First-principles data

Compound, System, Theory, Remark, Initial-state In 1s binding-energy shift (relative to its element's mean in the defect-free film) [eV], Initial-state In 1s binding-energy shift (relative to the same atom without the defect) [eV]
a-In–Ga–Zn–O with cation ratio In:Ga:Zn = 2:1:2, "In atom (bonded to 4 O and 1 H; to 5 O without the defect; 1.82 Å from the defect) at an O vacancy with one H 2.2 Å away (charge -1; as H on metal; the missing O was bonded to 2 In and 1 Zn; the metals nearest to the vacant site are Zn at 1.7 Å, In at 2.0 Å, In at 2.4 Å, Zn at 2.9 Å and Ga at 3.5 Å)", r²SCAN, "not checked against measurements; a learned potential made the glass; metals trap two of the electrons, and in HSE06 such forms are almost never as stable as charge +1; without the cell's charged background, about 0.2 eV higher per unit of positive charge; with the core hole its sign may differ", 0.29, 1.01